Calculated properties

Calculations on interstitial H in amorphous InGaZnO4 (cooled at 270 K/ps) (Fermi level at the conduction band minimum, against ½H2) with r²SCAN (remark: a learned potential made the glass; not checked against measurements; some of its traps are shallow in r2SCAN, and may ionise in a larger cell) yield a formation energy spread (1σ) over sites at charge -1 of 0.43 eV.